First-principles data

Within r2SCAN with HSE06 band edges, the point defect Re_C in 3C-SiC (F-43m) (under the most favourable growth conditions for the dopant, Δμ_Re = -0.12 eV and Δμ_C = 0 eV relative to the elemental phases) (remark: not converged with the cell's size; not checked against measurements) is found to have a formation energy in the +2 charge state with the Fermi level at the valence band maximum of 5.55 eV, a formation energy in the +1 charge state with the Fermi level at the valence band maximum of 6.42 eV, a formation energy in the 0 charge state with the Fermi level at the valence band maximum of 8.35 eV, a formation energy in the -1 charge state with the Fermi level at the valence band maximum of 10.82 eV and a formation energy ΔEf with the Fermi level at the center of the bandgap of 7.54 eV.
The added Al atom (originally bonded to 5 F) carrying 3 Br (the surface has 3 F fewer) on (01-12) face of α-AlF3 after addition of one AlF3 formula unit (1.92 nm² surface cell) was studied in r2SCAN+rVV10 (remark: a state may be metastable), where its Bader charge q of the aluminum atom equals 2.48 e, its sum of the Bader charges of the ligands equals -2.29 e, its outward shift of the Al atom equals 0.37 Å, its shortest surface bond of the Al atom equals 1.80 Å and its number of bonds anchoring the aluminum atom to the surface that remain equals 2.
Mo on graphene (one adsorbed atom) was studied in r2SCAN+rVV10 (remark: functionals disagree on its spin), where its shortest adatom–C bond length at the saddle point of the hop with the lowest activation energy equals 2.64 Å, its Δz from the clean surface's topmost atom, at the saddle point of the hop with the lowest activation energy equals 2.60 Å, its QTAIM (Bader) charge at the saddle point of the lowest-barrier hop equals 0.24 e and its magnitude of the Hirshfeld atomic spin population N↑ − N↓ of the adatom at the easiest hop's saddle point equals 5.39 Bohr magnetons.
a shorted capacitor of wurtzite Al0.67Sc0.33N (0001) between Al(111) electrodes (8 cation planes thick, ordered alloy with zigzag chains of the rarer cation, fcc Al strained to fit the film, abrupt single-domain model, with 1/3 O added for each outermost cation at its top interface, at the top electrode) was studied in PBEsol on r2SCAN+rVV10 geometries (remark: the same calculation in r2SCAN+rVV10 missed its lab check; an electrode reconstructed; includes any change in the interface's bonding), where its ΔφBn on switching P from pointing toward the electrode to pointing away from it equals 0.98 eV.